Simulation summary

Zr3GeO8 (space group I-42m), +2.25% shear strain between [001] and [110] by DFT-r2SCAN -> calculated band gap Eg 4.61 eV
GaAl5N3P3 (space group P3m1) by PET-OMat-S (machine-learned potential) -> mean atomic volume 15.2 Å³/atom
HfTaNb (space group Imma) by r2SCAN+SOC -> heat of formation 0.06 eV atom⁻¹
Cu4Zn2Sn2Se7S (space group P1), external pressure of 1.5 GPa by DFT-r2SCAN -> unit-cell edge length a 6.551 angstrom, b-axis lattice constant 6.864 angstrom, length of lattice vector c 7.894 angstrom, ρ_calc 5.647 g cm⁻³, ⟨dNN⟩ 2.376 angstrom, minimum distance from Zn to its nearest neighbors 2.352 angstrom
Y2Sc2Se3S (space group Pm), -2% biaxial strain in the (001) plane by HISS -> DOS within ~0.2 eV of EF 0.134 states/eV per atom, strain energy 8.478 meV atom⁻¹, mean biaxial stress (tension positive) -3.224 GPa
KCaScF6 (space group P-6) by DFT-HSE06 (remark: without LO-TO splitting) -> highest-frequency Γ mode without LO–TO splitting 436 cm⁻¹
NaAgLiSb (space group P63mc) by DFT-HSE06 -> calculated direct gap Eg,dir 0.360 eV
IrCuAl2 (space group Fm-3m) by DFT-PBEsol -> ρ(300 K) 13.1 micro-ohm cm
Ta2W (space group P4/nmm) by EAM (force field) (remark: without LO-TO splitting) -> highest-frequency Γ mode without LO–TO splitting 163 cm⁻¹
Li2PbGeS4 (space group I-42m) by PET-OMat-S (machine-learned potential) -> mean atomic volume 21.4 Å³/atom
AlGa3C2O2 (space group Fmm2) by RPA@r2SCAN -> heat of formation -0.95 eV atom⁻¹
LiNbO3-type lithium tantalate, +1.6% biaxial strain parallel to (10-10), zero out-of-plane strain by DFT-r2SCAN -> softest optical mode frequency at q = 0 (negative if unstable) 141.0 cm⁻¹, mean electronic dielectric constant ε∞ 4.568, long-wavelength index of refraction (isotropic average) 2.137; vs observed: unstrained LiTaO3 (R3c): electronic permittivity = 4.497 (single crystal, in the basal plane, 300 K, polarized infrared reflectivity), refractive index = 2.18 (single crystal, at 633 nm, listed as n0)